Task: estimate the transition-state theory on RPBE//r²SCAN+rVV10 result for the reaction O-Al(iBu)2* + H2O → O-Al(iBu)(OH)* + isobutane (co-reactant's ligand exchange; following O-H* + Al(iBu)3 → O-Al(iBu)2* + isobutane; the grafted Al is bonded to one O and one OH of the surface) on α-cristobalite SiO2(101) with 4.9 single silanols per nm² (1.63 nm² cell) (remark: r2SCAN+rVV10 missed its lab check on barriers).
Answer: decadic logarithm of the rate of passage over the barrier (s⁻¹ per empty site) starting from gas at 1 Torr and 200 °C 0.4, decadic logarithm of the rate of passage over the barrier (s⁻¹ per empty site) starting from gas at 1 Torr and 300 °C 0.6, decadic logarithm of the rate of passage over the barrier (s⁻¹ per empty site) starting from gas at 1 Torr and 400 °C 0.7, log10 of the first-order rate constant in s⁻¹ for barrier crossing from the adsorbed state at 100 °C 4.4, log10 of the first-order rate constant in s⁻¹ for barrier crossing from the adsorbed state at 200 °C 6.0 and log10 of the first-order rate constant in s⁻¹ for barrier crossing from the adsorbed state at 300 °C 7.1